DFT results

Task: estimate the r2SCAN+rVV10 result for double perovskite Cs2NaFeCl6 in Fm-3m (remark: the highest of several; with HSE06's ε∞).
Answer: LO phonon at Γ 304 cm⁻¹